Q: What does r2SCAN with HSE06 band edges give for O_{i} in Ca6SnO8 in Fm-3m?
A: The (2+/1+) defect level above the top of the valence band is 0.54 eV.

Task: estimate the HSE06+SOC result for Ba2BiAlO6 in Fm-3m.
Answer: thermopower S (undoped, T = 900 K) -536 uV/K

Q: What does r²SCAN give for RbOsV2O8 in P-1?
A: The Rb 4p electron count per atom (filled states) is 6.0, the band center ε_4p − E_VBM of occupied Rb states is -9.17 eV, the Os 5d electron count per atom (filled states) is 5.1, the band center ε_5d − E_VBM of occupied Os states is -4.59 eV, the V 3d electron count per atom (filled states) is 3.0 and the band center ε_3d − E_VBM of occupied V states is -4.05 eV.

Task: estimate the r2SCAN+rVV10 result for Mn3VSe4 in Cmm2.
Answer: average Mn Bader charge 1.02 e, average V Bader charge 1.10 e and average Se Bader charge -1.04 e

Task: estimate the r²SCAN result for the 197Au Mössbauer spectrum of AuScGeS3 in Cmcm.
Answer: ΔE_Q(Au) -4.40 mm/s, main component V_zz of the EFG tensor at Au -41.4 ×10²¹ V/m² and asymmetry parameter of the electric field gradient at Au 0.11

Task: estimate the r²SCAN result for IrZn3 in Pmmn.
Answer: main component V_zz of the EFG tensor at Ir -4.52 ×10²¹ V/m², asymmetry parameter of the electric field gradient at Ir 0.45, modulus of the iridium nuclear quadrupole coupling e²Qq/h 89.1 MHz and highest zero-field quadrupole resonance frequency of the Ir nuclei 46.0 MHz

Q: What does r2SCAN+SOC give for Na2Cr2SnS6 in C2/m?
A: The m_orb(Cr) for M ∥ [1 0 0.11] is -0.017 μB and the m_orb(Cr) for M ∥ [0.19 0 1] is -0.017 μB.

Task: estimate the HSE result for Sb vacancy in Ga2AlSb3 in I-4m2 (site 2c at 0 0.5 0.25) (remark: further charges may be stable).
Answer: (1+/1-) defect level above the top of the valence band 0.47 eV and (1+/1-) defect level below the bottom of the conduction band 0.71 eV

Q: What does r²SCAN give for LaGaIrO6 in P-31c?
A: The net magnetic moment μ is 0.00 μB/atom.

Q: What does r2SCAN+rVV10 give for MgSnAsP in I2_12_12_1?
A: The Mg RMS displacement per axis at 298 K is 0.117 angstrom, the Sn RMS displacement per axis at 298 K is 0.100 angstrom, the As RMS displacement per axis at 298 K is 0.103 angstrom and the P RMS displacement per axis at 298 K is 0.102 angstrom.

Task: estimate the r²SCAN result for Ba5Au2Zn in I4/mcm.
Answer: modulus of the zinc nuclear quadrupole coupling e²Qq/h 5.22 MHz and highest zero-field quadrupole resonance frequency of the Zn nuclei 1.56 MHz

Q: What does r2SCAN with HSE06 band edges give for Br on O's site in anatase TiO2 in I41/amd (remark: further charges may be stable)?
A: The (1+/0) defect level above the top of the valence band is 3.63 eV and the (1+/0) defect level below the bottom of the conduction band is 0.00 eV.

Task: estimate the HSE06+SOC result for free holes in Ca2Bi2Se5 in P-3m1.
Answer: Seebeck coefficient S at T = 600 K and doping concentration 1e+21 cm⁻³ 57 uV/K

Q: What does r²SCAN give for Mg3IrPd2In3 in P-62m?
A: The modulus of the iridium nuclear quadrupole coupling e²Qq/h is 288 MHz and the highest zero-field quadrupole resonance frequency of the Ir nuclei is 144 MHz.

Task: estimate the r2SCAN+SOC result for Li2FeGaO4 in P2/m.
Answer: magnetic anisotropy constant K 0.22 MJ/m³ and magnetic anisotropy energy (MAE) 0.10 meV per magnetic atom

Task: estimate the r²SCAN result for Sr5TaN4F2 in Amm2.
Answer: m_e* along c 0.92 m₀, electron m* (∥ b) 0.99 m₀ and effective mass of electrons along the crystallographic a axis 3.7 m₀

Q: What does r2SCAN with HSE06 band edges give for Gd on In's site in Cu2In2SeS3 in C2 (in the growth that favours it most)?
A: The formation energy with the Fermi level at midgap is 1.14 eV.

Q: What does r2SCAN with HSE06 band edges give for N_{O} in ordered Hf0.875Zr0.125O2 in P1 (site 1a at 0.68 0.43 0.3, in the growth that favours it most) (remark: further charges may be stable)?
A: The formation energy with the Fermi level at midgap is 1.13 eV.

Task: estimate the r²SCAN result for YZr4O9 in P1.
Answer: Y RMS displacement per axis at 298 K 0.064 angstrom, Zr RMS displacement per axis at 298 K 0.062 angstrom and O RMS displacement per axis at 298 K 0.076 angstrom

Q: What does r2SCAN+SOC give for Y2Co3NiP4 in P-4m2?
A: The magnetic anisotropy constant K is -0.016 MJ/m³ and the magnetic anisotropy energy (MAE) is -0.014 meV per magnetic atom.

Q: What does r²SCAN give for SrCaAu in Pnma?
A: The main component V_zz of the EFG tensor at Au is -7.67 ×10²¹ V/m², the asymmetry parameter of the electric field gradient at Au is 0.38, the modulus of the gold nuclear quadrupole coupling e²Qq/h is 101 MHz and the highest zero-field quadrupole resonance frequency of the Au nuclei is 52.0 MHz.

Task: estimate the r2SCAN with HSE06 band edges result for W on As's site in AuAsO4 in C2/c (in equilibrium with the phases into which the crystal would decompose).
Answer: formation energy with the Fermi level at midgap 1.63 eV

Task: estimate the r²SCAN result for CrRh6Ir2 in C2/m.
Answer: modulus of the iridium nuclear quadrupole coupling e²Qq/h 38.9 MHz and highest zero-field quadrupole resonance frequency of the Ir nuclei 21.0 MHz

Q: What does r2SCAN+SOC give for MnCoP2 in Pmc2_1?
A: The magnetic anisotropy constant K is 0.47 MJ/m³ and the magnetic anisotropy energy (MAE) is 0.14 meV per magnetic atom.

Q: What does r2SCAN+rVV10 shifted to the HSE06 gap give for RbPa2SbS8 in Cm?
A: The 589 nm absorption coefficient due to k-conserving transitions is 13 per μm.

Q: What does r²SCAN give for Ag2GaAlS4 in I-4?
A: The polaron-renormalised hole mass is 1.6 m₀.

Task: estimate the r2SCAN+SOC result for free holes in K4P3 in Cmcm (remark: The undoped crystal's own electrons and holes change the coefficient by 10 μV/K or more up to 10²¹ per cm³ at 300 K, up to 10²¹ at 600 K and up to 10²¹ at 900 K, and the second set's often at heavier doping and lower temperature too. Those values, of which some even have their sign reversed, hang on the overlap, and on giving electrons and holes the same relaxation time. r2SCAN can close a real gap. HSE06 gives these bands no gap).
Answer: Seebeck coefficient S at T = 300 K and doping concentration 1e+18 cm⁻³ 2 uV/K, Seebeck coefficient S at T = 300 K and doping concentration 1e+19 cm⁻³ 2 uV/K and Seebeck coefficient S at T = 300 K and doping concentration 1e+20 cm⁻³ 2 uV/K

Q: What does r²SCAN give for the 193Ir Mössbauer spectrum of Gd3IrGa2AlGe2 in Amm2?
A: The ΔE_Q(Ir) is -1.19 mm/s, the main component V_zz of the EFG tensor at Ir is -7.72 ×10²¹ V/m² and the asymmetry parameter of the electric field gradient at Ir is 0.00.

Task: estimate the r2SCAN with HSE06 band edges result for H_{i} in monoclinic Ba2BiSbO6 (in the growth that favours it most).
Answer: formation energy with the Fermi level at midgap 1.03 eV

Q: What does r2SCAN+SOC give for TlMnF6 in P-1?
A: The m_orb(Mn) for M ∥ [0.23 1 0.35] is -0.007 μB.

Q: What does r2SCAN+SOC give for AlVWO6 in P-31c?
A: The magnetic anisotropy constant K is 0.017 MJ/m³ and the magnetic anisotropy energy (MAE) is 0.0099 meV per magnetic atom.

Task: estimate the r2SCAN with HSE06 band edges result for Nb_{Hf} in ordered Hf0.25Zr0.75O2 in P1 (in the growth that favours it most).
Answer: formation energy at the VBM for charge state +1 -3.49 eV, formation energy at the VBM for charge state 0 0.50 eV and formation energy at the VBM for charge state -1 4.85 eV